Calculated properties

crystal  symmetry  system  functional  average outward displacement of the defect's nearest neighbors [Å]  largest host-atom relaxation distance [Å]
ordered Ge₀.₅Si₂.₅N₄  Pm, monoclinic  neutral vacancy on the Si sublattice (V_Si) (site 4 of 5), 28-atom simulation cell  r²SCAN  0.105  0.248
Nb6BiSb  Pm-3  neutral Bi-on-Nb antisite, 32-atom cell  PBEsol  0.066  0.136
Ti₃NbAl₂C₂  P3m1, trigonal  neutral Al antisite on the C site (Al_C) (next to 3 Nb and 3 Ti), 32-atom simulation cell  LDA  0.213  0.292
Mo₆PtAl  Pm3̄, cubic  neutral vacancy on the Al sublattice (V_Al), 32-atom simulation cell  PBE  -0.035  0.035
Co₃NiSi₈  I4/mmm, tetragonal  neutral vacancy on the Co sublattice (V_Co) (site 1 of 2), 24-atom simulation cell  PBE  -0.058  0.090
CdHgSe2  P3m1  neutral Se vacancy (next to 3 Cd and 1 Hg), 36-atom cell  PBE  -0.174  1.972
TaVN₂  P3, trigonal  neutral Ta antisite on the vanadium site (Ta_V) (site 1 of 3), 36-atom simulation cell  r²SCAN  0.040  0.048
MoVS₂Te₂  P3m1, trigonal  neutral vanadium antisite on the Mo site, 24-atom simulation cell  PBE+D3(BJ)  -0.049  0.057
ordered Sn₀.₃₇₅Si₀.₁₂₅Ge₀.₅  P3m1, trigonal  neutral vacancy on the Sn sublattice (V_Sn) (site 3 of 3), 32-atom simulation cell  PBE  -0.412  0.543
CoNi₂S₄  I4₁/amd, tetragonal  neutral vacancy on the S sublattice (V_S), 28-atom simulation cell  PBEsol  0.105  0.229
ordered PtS₁.₅Te₀.₅  P3m1, trigonal  neutral vacancy on the Pt sublattice (V_Pt) (next to 3 S and 3 Te), 24-atom simulation cell  PBE+D3(BJ)  -0.087  0.428
HfO2  P42/nmc  neutral Hf vacancy, 24-atom cell  r²SCAN  0.095  0.290
ZrTiSi4  Amm2  neutral Si vacancy (site 1 of 4), 30-atom cell  PBEsol  -0.040  0.251
Fe₆CoPt  P4/mmm, tetragonal  neutral vacancy on the Co sublattice (V_Co), 32-atom simulation cell  PBEsol  -0.065  0.065
FeCo₂Ni  P3m1, trigonal  neutral vacancy on the Ni sublattice (V_Ni), 36-atom simulation cell  r²SCAN  -0.021  0.048
YScCo₄B₄  P4/mmm, tetragonal  neutral Y antisite on the Co site (Y_Co), 40-atom simulation cell  PBE  0.362  0.438
InS (indium(II) sulfide)  R3m, rhombohedral  neutral vacancy on the In sublattice (V_In) (site 2 of 2), 28-atom simulation cell  PBE+D3(BJ)  -0.446  1.411
ordered Zr₀.₇₅Ti₀.₂₅N  P4/mmm, tetragonal  neutral vacancy on the Ti sublattice (V_Ti), 32-atom supercell at +0.75% (001) epitaxial strain  PBE  0.126  0.132
LiAuS  Fddd, orthorhombic  neutral vacancy on the Li sublattice (V_Li), 24-atom simulation cell  PBE  0.101  0.206
ordered Cd₀.₇₅Zn₀.₂₅S₀.₅Se₀.₅  R3m, rhombohedral  neutral vacancy on the S sublattice (V_S) (next to 3 Cd and 1 Zn), 32-atom simulation cell  PBEsol  -0.263  0.430
ordered Ge₁.₅Si₁.₅N₄  P6̄, hexagonal  neutral vacancy on the Si sublattice (V_Si), 28-atom simulation cell  r²SCAN  0.120  0.302
ordered Ge₀.₇₅Si₀.₂₅  P1̄, triclinic  neutral Si antisite on the Ge site (Si_Ge) (next to 2 Ge and 2 Si), 32-atom simulation cell  r²SCAN  -0.038  0.040
Ir2Zn11  I-43m  neutral Zn vacancy (12-fold site), 26-atom cell  PBEsol  -0.099  0.258
Ca₃PI₃  I4₁32, cubic  neutral vacancy on the P sublattice (V_P), 28-atom simulation cell  r²SCAN  0.097  0.099